{"formula": "Nb2V3Pt", "sg": "No. 194", "xc": "DFT (r2SCAN)", "formation energy [eV per atom]": -0.4}
{"formula": "LiSrMgSn2", "sg": "No. 119", "xc": "DFT (r2SCAN)", "formation energy [eV per atom]": -0.6}
{"formula": "Ta5Ru6Sb", "sg": "No. 71", "xc": "DFT (r2SCAN)", "formation energy [eV per atom]": -0.4}
{"formula": "HfNi4Zn8", "sg": "No. 139", "xc": "DFT (r2SCAN)", "formation energy [eV per atom]": -0.2}
{"formula": "CaIrIn2Al2", "sg": "No. 51", "xc": "DFT (r2SCAN)", "formation energy [eV per atom]": -0.6}
{"formula": "K3Zr(SO4)F5·H2O", "sg": "No. 14", "xc": "DFT (r2SCAN)", "formation energy [eV per atom]": -2.6}
{"formula": "ScHf5C6", "sg": "C2/m", "xc": "DFT (r2SCAN)", "formation energy [eV per atom]": -1.0}
{"formula": "CaNiGe3", "sg": "No. 65", "xc": "DFT (r2SCAN)", "formation energy [eV per atom]": -0.5}
{"formula": "CuSbTe3", "sg": "No. 11", "xc": "r²SCAN+rVV10", "formation energy [eV per atom]": 0.0}
{"formula": "Cs2MnTe3", "sg": "Cmcm", "xc": "r²SCAN+rVV10", "formation energy [eV per atom]": -0.9}
{"formula": "Ca2Pd4AlSi3", "sg": "P-4m2", "xc": "DFT (r2SCAN)", "formation energy [eV per atom]": -0.8}
{"formula": "TlOsOCl4", "sg": "No. 12", "xc": "r²SCAN+rVV10", "formation energy [eV per atom]": -1.0}
{"formula": "CsMnMoCl6", "sg": "No. 149", "xc": "r²SCAN+U+rVV10", "formation energy [eV per atom]": -1.7}
{"formula": "Sr3AgF7", "sg": "Cmcm", "xc": "DFT (r2SCAN)", "formation energy [eV per atom]": -3.6}
{"formula": "Ti5MoIn2", "sg": "I4/mmm", "xc": "DFT (r2SCAN)", "formation energy [eV per atom]": -0.2}
{"formula": "ScHfAu2Ga2", "sg": "No. 187", "xc": "DFT (r2SCAN)", "formation energy [eV per atom]": -0.7}
{"formula": "La11Zn4Al9", "sg": "Cmmm", "xc": "DFT (r2SCAN)", "formation energy [eV per atom]": -0.4}
{"formula": "Li3Mg2RuO6", "sg": "C2/m", "xc": "DFT (r2SCAN)", "formation energy [eV per atom]": -2.2}
{"formula": "KPb2CeSe4", "sg": "No. 10", "xc": "r²SCAN+rVV10", "formation energy [eV per atom]": -1.3}
{"formula": "BaGa3", "sg": "No. 194", "xc": "DFT (r2SCAN)", "formation energy [eV per atom]": -0.4}
{"formula": "BaMg5Zn2", "sg": "No. 71", "xc": "DFT (r2SCAN)", "formation energy [eV per atom]": -0.1}
{"formula": "C4H6CuO5", "sg": "Pmn21", "xc": "r²SCAN+rVV10", "formation energy [eV per atom]": -0.7}
{"formula": "NaBiHgCl6", "sg": "No. 163", "xc": "r²SCAN+rVV10", "formation energy [eV per atom]": -1.3}
{"formula": "La2Ru12Si7", "sg": "No. 174", "xc": "DFT (r2SCAN)", "formation energy [eV per atom]": -0.6}